First-principles data

Q: What does transition-state theory on optB88-vdW//r2SCAN+rVV10 give for N,N-dimethylaniline adsorbed on a-SiO2 (4.1 OH/nm²) (1.45 nm² cell, gas at 10 Pa) (remark: not checked against measurements; one patch of a glass that a learned potential made; the slab has a lower form)?
A: The log10(equilibrium coverage) of the molecularly adsorbed species at 250 °C, as a fraction of sites and with reactions neglected is -1.7.

Task: estimate the transition-state theory on ωB97M-V//r2SCAN+rVV10 result for tetrakis(dimethylamido)hafnium adsorbed on a full inhibitor layer of aniline (bound by aniline + OH* → C6H6N* + H2O; 2.3 per nm²), less one molecule per cell, on hydroxylated monoclinic ZrO2(-111), with 4.5 bridging OH per nm² (1.33 nm² cell, gas at 10 Pa) (remark: not checked against measurements; with estimated vibrations).
Answer: log10(equilibrium coverage) of the molecularly adsorbed species at 250 °C, as a fraction of sites and with reactions neglected -3.8